Q: What does rev-vdW-DF2 give for N$_{2}$O(ads) → NO(ads) + N(ads) on Rh(111) at a PF$_{3}$ precoverage of 3.0 nm⁻² (periodic surface cell of 1.01 square nanometres) (remark: not checked against measurements)?
A: The energy of reaction with all species adsorbed separately is -1.90 eV.

Task: estimate the r2SCAN on r2SCAN+rVV10 geometries result for an m-ZrO$_{2}$ (001) slab in vacuum (P21/c, 6 cation layers) (p(2×1), clean surfaces, 1 Hf on Zr sites per 54 Å², dopants in the top cation layer) (remark: not checked against measurements).
Answer: solution energy (taking up monoclinic HfO2 and giving off monoclinic ZrO2) 0.076 eV per Hf and change in the vacuum level difference across the slab relative to the undoped slab (surface closer to the dopants minus surface farther away) 0.04 eV

Q: What does RPBE+D4 give for diffusion of the interstitial H in bulk CoSi2 (remark: the same calculation in r2SCAN missed its lab check)?
A: The migration energy is 0.33 eV.

Task: estimate the r²SCAN result for Sn-doped Σ11 (113)[1$\bar{1}$0] symmetric tilt grain boundary in bcc Mo (one impurity atom per 0.99 nm²) (remark: not checked against measurements).
Answer: energy change on moving the solute from a substitutional site in bulk Mo to the free-surface site where cleavage leaves it -2.45 eV

Q: What does r²SCAN give for the $\mathrm{Nb_{Hf}}$-$\mathrm{Si_{Hf}}$ complex in monoclinic HfO$_{2}$ (charge -1, C1 symmetry, atom: the defect's Si, with 5 O as neighbours)?
A: The maximum eigenvalue of the atom's 3×3 on-site Hessian block (all other atoms frozen) is 30.3 eV/Å², the on-site force constant along the intermediate principal axis (all other atoms fixed) is 25.7 eV/Å² and the on-site IFC (softest axis, other atoms fixed) is 19.1 eV/Å².

Q: What does ωB97M-V/SMD//B3LYP-D4 give for the aqueous oxidation of the Ge-H bond of GeH3-H by peracetic acid with HF (one-step oxidation mechanism, with 3 additional explicit waters, etchant as a preformed complex at 1 M) (remark: this method missed its lab check; B3LYP-D4 and ωB97M-V disagree, so the saddle may be misplaced; probably too high, as this functional overestimates saddles with a long O-O bond; ωB97M-V's barriers for Ge and SiGe are far above those from measured etch rates)?
A: The electronic part (gas phase) of the Gibbs activation barrier at 25 °C is 104.6 kJ/mol, the continuum solvation contribution to the Gibbs energy of activation at 25 °C is -2.3 kJ/mol, the vibrational zero-point term in the activation Gibbs energy at T = 25 °C is -6.0 kJ/mol, the thermal enthalpy term ΔH‡_therm of the Gibbs energy of activation at 25 °C is 1.3 kJ/mol and the entropic component of the activation free energy (−TΔS, 25 °C) is 38.7 kJ/mol.

Task: estimate the transition-state theory on RPBE//r2SCAN+rVV10 result for the reaction OH* → O* + H* (ligand's decomposition on a metal; following H2O → OH* + H) on clean (110) surface of Ta (1.23 nm² simulation cell) (remark: not checked against measurements).
Answer: log10 of the rate constant in s⁻¹ at 100 °C 6.3, log10 of the rate constant in s⁻¹ at 200 °C 7.8, log10 of the rate constant in s⁻¹ at 300 °C 8.7 and log10 of the rate constant in s⁻¹ at 400 °C 9.4

Q: What does LAK on r2SCAN geometries give for a Zn atom (bonded to 4 O; 3.02 Å from the defect) at interstitial H (charge +1; as a hydroxyl; nearest metals Zn at 2.4 Å, In at 2.7 Å, In at 2.7 Å, Zn at 2.9 Å and Zn at 3.0 Å) in amorphous oxide with a metal composition of In:Ga:Zn = 2:1:3 (remark: such values missed their lab check; a learned potential made the glass)?
A: The ⁶⁷Zn quadrupole coupling constant (C_Q) is 32.6 MHz.

Q: What does RPBE give for ClNa [No. 225] (under [110] uniaxial tensile stress)?
A: The true stress at 18.8% tensile strain is 3.29 GPa, the true stress at 19.4% tensile strain is 3.32 GPa, the true stress at 20% tensile strain is 3.37 GPa and the true stress at 20.6% tensile strain is 3.39 GPa.

Task: estimate the PBE0-D3(BJ)//ωB97X-D3(BJ) result for the reactant complex of the gas-phase protolysis BBr2OCH3 + CH3OH → BBr(OCH3)2 + HBr (singlet) (remark: not checked against measurements).
Answer: enthalpy change from the free reactants at 298 K -31.3 kJ/mol

Task: estimate the rev-vdW-DF2 result for a bilayer of BiTeI (Te-Bi-I from the bottom) sliding from AbC AcB to AbC BaC stacking (sites lettered from the bottom, anions in capitals) (remark: not checked against measurements).
Answer: lattice constant a (taken from the isolated layer and kept fixed) 4.354 Å, change in electrostatic potential difference across the slab (vacuum above minus vacuum below) -44.8 mV and switchable P_2D (half the absolute change in vertical dipole per area) 0.198 pC/m

Task: estimate the r²SCAN result for a $\mathrm{Au_{Al}}$ center in alpha-AlF$_{3}$ [No. 167] (remark: this charge state isn't settled).
Answer: Au–F nearest-neighbour bond length for charge -2 2.04 Å, Au off-site displacement, q = -2 1.03 Å, Au–Al nearest-neighbour bond length for charge -4 2.27 Å and Au off-site displacement, q = -4 1.49 Å

Q: What does rev-vdW-DF2 give for the reaction CH3C(CH2)(CH3)N* → CH3C(CH2)CH3* + N* on Si-terminated Mo3Si(110) precovered with 14.8 N per nm² (1.35 nm² cell) (remark: not checked against measurements; the surface itself rearranges; the layer rearranges into a lower form than its reference; the layer has a lower arrangement that the search missed; may include a further rebuilding of the surface)?
A: The energy of reaction with all species adsorbed separately is 1.62 eV.

Task: estimate the transition-state theory on r2SCAN+rVV10 result for the reaction Si-C + HCl → Si-Cl + H-C of one molecule with one Si-C bond in hydrogenated amorphous silicon carbide (SiC:H) with 42% H (modelled as Si40C44H60) (at one 1.95 Å bond picked as typical, with the attacked Si bonded to 1 H and 3 C, and the leaving C to 4 Si at angles of 108°, 109° and 110° to the bond) (remark: not checked against measurements; the glass is a bond-switching model; the highest of 2 saddles; a higher saddle may lie on the way; no tunnelling or back reaction).
Answer: log10 of the attempt frequency in s⁻¹ at 25 °C, including the zero-point energy factor 14.0, common logarithm of the rate constant in s⁻¹ at T = 400 °C, given a molecule neighboring the bond -3.5, log10 of the reaction rate per bond in s⁻¹ at 400 °C, in equilibrium with the gas at 1 bar -16.6, log10 of the attempt frequency in s⁻¹ at 400 °C, including the zero-point energy factor 13.3, common logarithm of the rate constant in s⁻¹ at T = 900 °C, given a molecule neighboring the bond 3.4 and log10 of the reaction rate per bond in s⁻¹ at 900 °C, in equilibrium with the gas at 1 bar -7.1

Task: estimate the HSE06 on r2SCAN geometries result for a Ga atom (bonded to 4 O; 3.97 Å from the defect) at interstitial H (charge -1; as H on metal; nearest metals Ga at 1.7 Å, In at 2.1 Å, Zn at 3.5 Å, Ga at 3.6 Å and Ga at 3.8 Å) in amorphous In-Ga-Zn oxide (In:Ga:Zn = 1:2:1) (remark: such values missed their lab check; a learned potential made the glass; usually not the lowest form at this charge; includes a lasting rearrangement of the glass).
Answer: ⁷¹Ga C_Q -11.7 MHz

Task: estimate the CCSD(T)//ωB97X-D3(BJ) result for the gas-phase reaction of Pt(CH$_{2}$CHCH$_{2}$)$_{2}$ with H$_{2}$O giving the oxidative-addition product PtH(CH$_{2}$CHCH$_{2}$)$_{2}$(OH) (remark: the same calculation in ωB97M-V missed its lab check on activation energies; part of the path wasn't followed, so the barrier may be higher; its basis overbinds saddles with such heavy atoms, so the barrier is probably too low).
Answer: ΔH‡ (298 K, singlet path, vs. separated reactants) 193.7 kJ/mol

Q: What does harmonic transition-state theory on RPBE//rev-vdW-DF2 give for the reaction of adsorbed WF$_{6}$ with adsorbed Si(CH$_{3}$)$_{3}$ to form adsorbed WF$_{5}$ and SiF(CH$_{3}$)$_{3}$ on W(110) (remark: an adsorbed state has a lower form, perhaps behind a barrier; the path may rise further; a lower path, on which other bonds change too, may exist; only an estimate, as no saddle converged; further bonds break past the saddle)?
A: The 200 °C forward rate constant per site at unit coverages, log10(k/s⁻¹) is 3.5, the 300 °C forward rate constant per site at unit coverages, log10(k/s⁻¹) is 5.1 and the 400 °C forward rate constant per site at unit coverages, log10(k/s⁻¹) is 6.3.

Task: estimate the PBE0-D3(BJ)//ωB97X-D3(BJ) result for the gas-phase dissociative electron attachment e⁻ + La(NH2)(OiPr)2 → La(OiPr)2 + NH2⁻ (remark: not checked against measurements).
Answer: thermochemical reaction threshold ΔE(0 K) 3.15 eV

Task: estimate the RPBE at r2SCAN's lattice result for the $\mathrm{F_{O}}$-$\mathrm{P_{Si}}$ complex in N$_{2}$OSi$_{2}$ [No. 36] (defect charge -2, C1 point symmetry).
Answer: fluorine–silicon bond distance in the defect center 1.593 Å

Task: estimate the TASK result for interstitial H near the interface of amorphous ZrO2 on amorphous Al2O3 (0.3 Å into the amorphous Al2O3 from interface 2, bonded to 1 O at charge +1, bonded to 2 Zr at charge -1) (remark: one site in one model; the H stays a proton, with its electrons on the stack's own atoms; the same calculation in HSE06 missed its lab check).
Answer: effective U for charge state 0 -2.64 eV

Task: estimate the r2SCAN ΔSCF on r2SCAN+rVV10 geometries result for a Cl atom (bonded to 3 Co of the surface; one of 2 alike) of the adsorbed product of the step TiCl3* → TiCl2* + Cl* (earlier: TiCl4 dissociates at its bond to Cl) on bare Co(0001) (coverage 1.19 per nm²) (remark: its lab check passed, but had no case like this; the product may have lower forms).
Answer: Cl 2p3/2 core-level binding energy (CLBE, Fermi-level reference, aligned to one measured peak) 198.63 eV

Task: estimate the r2SCAN+rVV10 result for the reaction Sr-O + HF → Sr-F + H-O of one molecule with one Sr-O bond in SrTiO$_{3}$ (amorphous) (attack at Sr in 7-fold O coordination, breaking a typical 2.65 Å bond to O, which has 1 Ti and 3 Sr nearest neighbors and bond angles of 101°, 116° and 125° with that bond) (remark: a learned potential made the glass).
Answer: theoretical Γ-point band gap of the cell before the molecule is introduced 3.28 eV

Task: estimate the r2SCAN + T-matrix and Boltzmann transport result for a $\mathrm{As_{O}}$ center in α-Al$_{2}$O$_{3}$ (neutral defect, S = 1/2, directionally averaged) (remark: this method missed its lab check; leaves out scattering by the defect's spin or reorientation).
Answer: defect concentration n$_{d}$ that lowers κ$_{L}$ by 10% at 300 K 1.5e+19 cm^-3 and defect concentration n$_{d}$ that lowers κ$_{L}$ by 50% at 300 K 2.4e+20 cm^-3

Q: What does r2SCAN+rVV10 on r2SCAN geometries give for cleavage along the (11$\bar{2}$0) plane of Bi [No. 166] (A7 structure, cleaved between atomic layers separated by 2.27 Å) (remark: not checked against measurements; may depend on the slab's thickness)?
A: The relaxed W$_{sep}$ (1×1 cell, total for the two surfaces) is 1.22 J m-2.

Q: What does r²SCAN give for an N dangling bond (backed by two Si) near the interface of Si3N4 on GaN(1-100) (1.5 Å from interface 1 on the amorphous Si$_{3}$N$_{4}$ side) (remark: one site in one model; the glass itself may hold the carrier; the same calculation in HSE06 missed its lab check)?
A: The thermodynamic charge transition level ε(+1/0) referenced to the GaN valence band maximum is 0.90 eV and the thermodynamic charge transition level ε(0/-1) referenced to the GaN valence band maximum is 1.89 eV.

Task: estimate the r²SCAN result for Al_Mo substitution at the coincidence-site-lattice interface between tetragonal MoSi$_{2}$(110) and bcc Ta(110) (one solute atom per 1.06 nm², with Ta strained 1.4% and -3.1% to fit a 3:7 surface-cell match at 24.7° rotation) (remark: this method missed its lab check; an idealized interface, with no sites tried inside the Ta; the conductor would break within itself first).
Answer: change in ideal work of separation per segregant atom, Rice-Wang thermodynamic model, segregant on the MoSi$_{2}$ fracture surface (negative if embrittling) -1.34 eV and change in work of separation per unit area, solute on the MoSi$_{2}$ fracture surface -0.20 J m-2

Task: estimate the G0W0@ωB97X-D3(BJ)//ωB97X-D3(BJ) result for gaseous Ni(EtCp)F (name: (ethylcyclopentadienyl)fluoronickel) (remark: not checked against measurements).
Answer: binding energy of occupied level 37, counted from the highest, with levels of like energy grouped 18.7 eV, binding energy of occupied level 38, counted from the highest, with levels of like energy grouped 20.8 eV, binding energy of occupied level 39, counted from the highest, with levels of like energy grouped 22.9 eV, binding energy of occupied level 40, counted from the highest, with levels of like energy grouped 25.0 eV, binding energy of occupied level 41, counted from the highest, with levels of like energy grouped 27.7 eV and binding energy of occupied level 42, counted from the highest, with levels of like energy grouped 33.6 eV

Task: estimate the r2SCAN+rVV10 result for a surface Zn atom (bonded to 4 O; 1.2 Å below the adsorbate-free surface's top heavy atom) beside intact adsorbed iPrOH on hydroxyl-covered wurtzite-type ZnO(0001) bearing 5.6 bridge-bonded OH groups per square nanometer (surface coverage 0.92 nm⁻²) (remark: the slab has an unscreened polarization field; at best metastable, as a reacted form is lower; a bond of the surface opens).
Answer: length of the shortest zinc–oxygen bond 1.96 Å and longest Zn–O bond length 2.00 Å

Q: What does r²SCAN give for Si_i at the Si-terminated core of the 90° Shockley partial of a basal-plane dislocation in CSi [No. 186] (4H polytype, Burgers vector 1/3⟨1-100⟩, line along ⟨11-20⟩, glide plane (0001), core structure: glide set, with the single-period reconstruction, one defect per 12.3 Å of line) (remark: this method missed its lab check in Si; may include the metastable core's own relaxation)?
A: The defect–dislocation interaction energy, attraction counted as positive, Fermi energy 0.51 eV above the valence band edge is 3.64 eV and the defect–dislocation interaction energy, attraction counted as positive, Fermi energy 2.07 eV above the valence band edge is 5.83 eV.

Q: What does transition-state theory on HSE06-D3(BJ)//r2SCAN+rVV10 with a ωB97M-V cluster correction give for the reaction H* + H* → H2(g) (recombinative desorption) at facing atoms of two dimer rows (Ge-H and Sn-H) on hydrogen-terminated Ge(001)-2×1 surface (2.56 nm² simulation cell) (remark: r2SCAN+rVV10 missed its lab check on barriers)?
A: The log10 of the rate constant in s⁻¹ at 300 °C is -6.0, the log10 of the rate constant in s⁻¹ at 400 °C is -3.1 and the log10 of the rate constant in s⁻¹ at 500 °C is -1.0.

Q: What does r²SCAN give for In on Ga's site next to Zn on Ga's site in beta-Ga2O3 [C2/m] (charge -1, on the Ga site with 6 O at 1.94 to 2.07 Å, atom: In with 6 O at 2.09 to 2.21 Å, part of the defect)?
A: The net Bader charge on In in the ground state is 1.97 e.

Task: estimate the r2SCAN+rVV10 result for the reaction SiH3* → SiH2* + H* (decomposition of an adsorbed fragment; the group's H moves to a surface N atom that is two bonds from its site, and its Si atom bonds to a surface In atom that is three or more bonds from its site) at two bonded surface atoms (In-H and N-SiH3) on InN (10$\bar{1}$0) surface, otherwise clean (1.61 nm² simulation cell).
Answer: Bader charge on the reacting N atom in the transition state -1.40 e, Bader charge on the reacting In atom in the transition state 1.47 e, Bader charge on the reacting Si atom in the transition state 1.98 e and Bader charge on the reacting H atom in the transition state 0.08 e